Calculations on tetragonal GaAl2P2Sb (No. 119) with PET-MAD-S 1.6 (machine-learned potential) yield an E_form of -0.44 eV per atom.